Simulation summary

## tetragonal Pt<sub>2</sub>TiGa (No. 139)
DFT-r2SCAN results
NN Pt–Ga separation: 2.75 Å
NN Pt–Ti separation: 2.75 Å

## monoclinic Cs<sub>2</sub>CeP<sub>2</sub>S<sub>7</sub> (No. 5)
r2SCAN+rVV10 results
NN P–S separation: 2.01 Å
NN Ce–S separation: 2.90 Å
NN Cs–S separation: 3.40 Å

## hexagonal Zr<sub>4</sub>InC<sub>2</sub>Sb (No. 187)
DFT-r2SCAN results
NN Zr–C separation: 2.31 Å
NN Zr–Sb separation: 3.03 Å
NN Zr–In separation: 3.18 Å

## Cr2Zn9Ga3 (P-3m1)
DFT-r2SCAN results
NN Cr–Ga separation: 2.57 Å
Zn–Zn nearest-neighbor distance: 2.58 Å

## monoclinic Na<sub>3</sub>Er<sub>2</sub>BiS<sub>6</sub> (No. 12)
DFT-r2SCAN results
NN Er–S separation: 2.72 Å
NN Bi–S separation: 2.81 Å
NN Na–S separation: 2.86 Å

## rhombohedral VSb<sub>3</sub>Se<sub>8</sub> (No. 166)
r2SCAN+rVV10 results
NN V–Se separation: 2.55 Å
NN Sb–Se separation: 2.72 Å

## monoclinic SrAu<sub>2</sub>Al<sub>3</sub> (No. 12)
DFT-r2SCAN results
NN Au–Al separation: 2.50 Å
NN Sr–Au separation: 3.27 Å

## La3Ir2 (R-3c)
DFT-r2SCAN results
NN La–Ir separation: 2.91 Å

## tetragonal Ba<sub>2</sub>SrMg (No. 99)
DFT-r2SCAN results
NN Sr–Mg separation: 3.63 Å
NN Ba–Mg separation: 3.77 Å
Ba–Ba nearest-neighbor distance: 4.36 Å

## monoclinic Ag<sub>2</sub>Pu<sub>2</sub>O<sub>7</sub> (No. 12)
r2SCAN+U results
NN Pu–O separation: 1.84 Å
NN Ag–O separation: 2.29 Å

## SrLaAgS3 (P21/m)
r2SCAN+rVV10 results
NN Ag–S separation: 2.52 Å
NN La–S separation: 2.88 Å
NN Sr–S separation: 3.04 Å

## TiSrLi2S4 (#121)
DFT-r2SCAN results
NN Ti–S separation: 2.27 Å
NN Li–S separation: 2.48 Å
NN Sr–S separation: 3.09 Å

## tetragonal AgInGa<sub>5</sub> (No. 123)
DFT-r2SCAN results
NN Ag–Ga separation: 2.88 Å
Ga–Ga nearest-neighbor distance: 2.88 Å
NN In–Ga separation: 2.94 Å

## triclinic Na<sub>3</sub>MnTi<sub>2</sub>S<sub>6</sub> (No. 2)
DFT-r2SCAN results
NN Ti–S separation: 2.43 Å
NN Mn–S separation: 2.54 Å
NN Na–S separation: 2.79 Å

## tetragonal Sr<sub>2</sub>Cu<sub>4</sub>Ge<sub>3</sub>Sb (No. 115)
DFT-r2SCAN results
NN Cu–Ge separation: 2.45 Å
NN Cu–Sb separation: 2.61 Å
NN Sr–Cu separation: 3.26 Å

## rhombohedral TlCeTe<sub>2</sub> (No. 166)
r2SCAN+rVV10 results
NN Ce–Te separation: 3.20 Å
NN Tl–Te separation: 3.46 Å